Calculated properties

crystal	space group	case	method	remark	result
tetragonal BaTiO$_{3}$	P4mm, No. 99	vanadium at the Ti position	HSE	the perfect host is probably unstable at 0 K; less sure for a partly filled d or f shell; the host's gap is unsure; this method missed its lab check	transition level above valence band (+1/0) 1.98 eV; transition level below conduction band (+1/0) 1.37 eV; transition level above valence band (0/-1) 2.36 eV; transition level below conduction band (0/-1) 0.98 eV; transition level above valence band (-1/-2) 2.97 eV; transition level below conduction band (-1/-2) 0.38 eV
Ga7AlAs8	F-43m	Rh on Ga's site, an ordered alloy, on the 4a site with 4 As neighbours at a mean 2.46 Å	G0W0 from r2SCAN + r2SCAN relaxation energies	spin-orbit coupling matters here, and is left out; less sure for a partly filled d or f shell; not converged with the cell's size; not checked against measurements	transition level above valence band (+1/0) 0.65 eV; transition level above valence band (0/-1) 1.01 eV
Mg$_{3}$CdTe$_{4}$	P$\bar{4}$3m, No. 215	interstitial Al, atomically ordered alloy	r2SCAN+rVV10 with HSE06 band edges	a lower state may be missing; spin-orbit coupling matters here, and is left out; a charge may not be stable; the host's gap may be too narrow	transition level above valence band (0/-1) 2.50 eV; transition level below conduction band (0/-1) 0.25 eV
diamond cubic Si	-	Si–As complex ($\mathrm{Si_{i}}$–$\mathrm{As_{Si}}$), spin-polarized, total moment 1 μB at charge state +2 and 0 μB at charge state +1, not the lowest-energy structure but a metastable one at charge state +1	HISS	one charge is never the lowest (negative U); it has rearranged away from the named sites; the pair isn't bound at some charges; this method missed its lab check	transition level above valence band (+2/+1) 0.58 eV; transition level below conduction band (+2/+1) 0.84 eV
alpha-quartz SiO$_{2}$	-	Li–C complex ($\mathrm{Li_{i}}$–$\mathrm{C_{O}}$), spin-polarized, total moment 1 μB at charge state +2 and 2 μB at charge state +1, not the lowest-energy structure but a metastable one at charge state +2	DD-r2SCAN	one charge is never the lowest (negative U); it has rearranged away from the named sites; the pair isn't bound at some charges	transition level above valence band (+2/+1) 2.26 eV; transition level below conduction band (+2/+1) 8.32 eV
Si$_{2}$CN$_{4}$	Aea2, No. 41	Pb at the Si position	G0W0 from r2SCAN + r2SCAN relaxation energies	spin-orbit coupling matters here, and is left out; a charge may not be stable; the host's gap may be too narrow; not converged with the cell's size; not checked against measurements	transition level above valence band (0/-1) 2.97 eV; transition level above valence band (-1/-2) 2.94 eV
cubic Y$_{2}$O$_{3}$	Ia$\bar{3}$, No. 206	interstitial B	DD-RSH-CAM	a lower state may be missing; the carriers may be the host's own; a charge may not be stable; the host's gap may be too wide; this method missed its lab check	transition level above valence band (-2/-3) 6.64 eV; transition level below conduction band (-2/-3) 0.44 eV
cubic La$_{2}$O$_{3}$	-	W at the La position, Wyckoff 24d, CN = 6 (O), d$_{avg}$ = 2.45 Å	r2SCAN with HSE06 band edges	spin-orbit coupling matters here, and is left out; less sure for a partly filled d or f shell; r2SCAN misplaces the host's 4f levels; the host's gap may be too narrow	transition level above valence band (0/-1) 4.30 eV; transition level below conduction band (0/-1) 0.62 eV
cubic SrTiO3	Pm-3m	Au on Ti's site	r2SCAN with HSE06 band edges	spin-orbit coupling matters here, and is left out; less sure for a partly filled d or f shell; a charge may not be stable; the host's gap is unsure	transition level above valence band (+1/0) 1.99 eV; transition level below conduction band (+1/0) 1.34 eV; transition level above valence band (0/-1) 2.05 eV; transition level below conduction band (0/-1) 1.28 eV
wurtzite AlN	-	vacancy–Ga complex ($\mathrm{v_{N}}$–$\mathrm{Ga_{Al}}$), net magnetization 0 μB (q = +1), 1 μB (q = 0)	HSE	-	transition level above valence band (+1/0) 4.07 eV; transition level below conduction band (+1/0) 1.53 eV
4H-SiC	P6$_{3}$mc, No. 186	P–P complex ($\mathrm{P_{Si}}$–$\mathrm{P_{C}}$), on a hexagonal C lattice site and a quasi-cubic Si lattice site, total spin moment 1 μB in the +1 charge state and 0 μB in the 0 charge state	DD-r2SCAN	one charge is never the lowest (negative U)	transition level above valence band (+1/0) 2.64 eV; transition level below conduction band (+1/0) 0.86 eV
rhombohedral Bi2Te3	R-3m	interstitial Ti	r2SCAN+rVV10 with HSE06 band edges	a lower state may be missing; spin-orbit coupling matters here, and is left out; less sure for a partly filled d or f shell; this method missed its lab check	transition level above valence band (+3/+2) 0.35 eV; transition level below conduction band (+3/+2) 0.49 eV
Ga$_{3}$AlP$_{4}$	P$\bar{4}$3m, No. 215	Ta at the Ga position, atomically ordered alloy	DD-RSH-CAM	spin-orbit coupling matters here, and is left out; less sure for a partly filled d or f shell	transition level above valence band (+2/+1) 0.47 eV; transition level below conduction band (+2/+1) 1.91 eV; transition level above valence band (+1/0) 1.05 eV; transition level below conduction band (+1/0) 1.33 eV
GaAl7N8	Cm	K on Ga's site, an ordered alloy	DD-RSH-CAM	-	transition level above valence band (-1/-2) 2.86 eV; transition level below conduction band (-1/-2) 3.13 eV
monoclinic ZrO2	P21/c	interstitial Zr, net spin 0 μB at charge +4 and 1 μB at charge +3	r²SCAN	this method missed its lab check	transition level above valence band (+4/+3) 2.19 eV; transition level below conduction band (+4/+3) 1.96 eV
HfZrO$_{4}$	P$\bar{1}$, No. 2	interstitial C, atomically ordered alloy	r2SCAN with HSE06 band edges	a lower state may be missing; the host's gap may be too narrow	transition level above valence band (0/-2) 3.60 eV; transition level below conduction band (0/-2) 1.78 eV
Al$_{7}$BN$_{8}$	Cm, No. 8	Ir at the Al position, chemically ordered alloy, 4b site, 4 N neighbors, mean bond length 1.90 Å	DD-RSH-CAM	spin-orbit coupling matters here, and is left out; less sure for a partly filled d or f shell; a charge may not be stable	transition level above valence band (+4/+3) 0.15 eV; transition level below conduction band (+4/+3) 5.75 eV
GaAlSb$_{2}$	P$\bar{4}$m2, No. 115	Zn at the Al position, atomically ordered alloy	DD-RSH-CAM + a hydrogenic model with r2SCAN's band mass	spin-orbit coupling matters here, and is left out; this method missed its lab check	transition level above valence band (0/-1) 0.02 eV; transition level below conduction band (0/-1) 1.14 eV
zinc-blende ZnSe	F-43m	interstitial Se, in its lowest form at each charge	HSE	not checked against measurements	transition level above valence band (+1/0) 0.42 eV; pressure coefficient of the transition level's height above the valence band (+1/0) -23 meV/GPa; pressure coefficient of the transition level's depth below the conduction band (+1/0) 95 meV/GPa
monoclinic HfO2	P21/c	P on O's site, on the 4e site with 3 Hf + 1 O neighbours at a mean 2.19 Å	r2SCAN with HSE06 band edges	an unsure finite-size correction; the host's gap may be too narrow; this method missed its lab check	transition level above valence band (+7/+5) 1.76 eV; transition level below conduction band (+7/+5) 3.93 eV
α-Al$_{2}$O$_{3}$	-	Zn–Y complex ($\mathrm{Zn_{Al}}$–$\mathrm{Y_{Al}}$), lowest formation energy configuration for each q	DD-r2SCAN	not checked against measurements	transition level above valence band (+1/0) 1.67 eV; pressure coefficient of the transition level's height above the valence band (+1/0) -11 meV/GPa; pressure coefficient of the transition level's depth below the conduction band (+1/0) 61 meV/GPa
wurtzite BeO	-	interstitial Ta	G0W0 from r2SCAN + r2SCAN relaxation energies	a lower state may be missing; not converged with the cell's size; spin-orbit coupling matters here, and is left out; less sure for a partly filled d or f shell; an unsure finite-size correction; the host's gap may be too narrow; not checked against measurements	transition level above valence band (-2/-3) 9.64 eV
orthorhombic Ta$_{3}$N$_{5}$	-	Mn at the Ta position, 8f site, 6-fold N coordination, ⟨d⟩ = 2.09 Å	HSE	a lower state may be missing; less sure for a partly filled d or f shell; this method missed its lab check	transition level above valence band (-1/-2) 1.38 eV; transition level below conduction band (-1/-2) 0.89 eV
Al adatom (on S face) on free-standing Janus 2H-WSSe monolayer	-	-	rev-vdW-DF2	a shallow level, mostly set by the cell's size; depends on the cell's size; such values missed their lab check	transition level above valence band (+1/0) 1.30 eV; transition level below conduction band (+1/0) 0.44 eV; transition level relative to the vacuum level (+1/0) -4.34 eV
ZrSiO$_{4}$	I4$_{1}$/amd, No. 141	La at the Zr position	HSE	less sure for a partly filled d or f shell; a lower state may be missing; the host's gap may be too narrow; not checked against measurements	transition level above valence band (+1/-1) 0.48 eV; transition level below conduction band (+1/-1) 5.98 eV
rhombohedral MoS$_{2}$	-	interstitial K	HSE06 + a hydrogenic model with r2SCAN's band mass	a lower state may be missing; this method missed its lab check	transition level above valence band (+1/0) 1.22 eV; transition level below conduction band (+1/0) 0.08 eV
Dy2O3	Ia-3	Re on Dy's site, on the 8a site with 6 O neighbours at a mean 2.28 Å	r2SCAN with HSE06 band edges	spin-orbit coupling matters here, and is left out; less sure for a partly filled d or f shell; the host's gap may be too narrow	transition level above valence band (0/-1) 5.29 eV; transition level below conduction band (0/-1) 0.16 eV
Co interstitial in a-ZrSiO$_{4}$	-	averaged over cells with only the lowest-energy site of each counted	PBEsol on r2SCAN geometries	not checked against measurements; a learned potential made the glass; this method may prefer other sites; an electronic state is unsure	transition level above valence band (0/-1) 3.48 eV
hafnon (HfSiO$_{4}$)	-	Si–N complex ($\mathrm{Si_{Hf}}$–$\mathrm{N_{O}}$), lowest formation energy configuration for each q	HSE	not checked against measurements	transition level above valence band (+1/0) 2.48 eV; pressure coefficient of the transition level's height above the valence band (+1/0) -8 meV/GPa; pressure coefficient of the transition level's depth below the conduction band (+1/0) 33 meV/GPa
rock-salt MgO	-	Li–B complex ($\mathrm{Li_{Mg}}$–$\mathrm{B_{Mg}}$), lowest formation energy configuration for each q	r²SCAN	not checked against measurements	transition level above valence band (0/-1) 5.41 eV; pressure coefficient of the transition level's height above the valence band (0/-1) 4 meV/GPa; pressure coefficient of the transition level's depth below the conduction band (0/-1) 57 meV/GPa
zinc-blende ZnS	-	H–Ag complex ($\mathrm{H_{i}}$–$\mathrm{Ag_{Zn}}$), lowest formation energy configuration for each q	r²SCAN	the pair may not be bound; not checked against measurements	transition level above valence band (0/-2) 2.50 eV; pressure coefficient of the transition level's height above the valence band (0/-2) -9 meV/GPa; pressure coefficient of the transition level's depth below the conduction band (0/-2) 68 meV/GPa
α-GaN	-	Mg–F complex ($\mathrm{Mg_{Ga}}$–$\mathrm{F_{N}}$), lowest formation energy configuration for each q	r²SCAN	one charge would lose its carrier to a band; not checked against measurements	transition level above valence band (+1/-1) 2.46 eV; pressure coefficient of the transition level's height above the valence band (+1/-1) -1 meV/GPa; pressure coefficient of the transition level's depth below the conduction band (+1/-1) 36 meV/GPa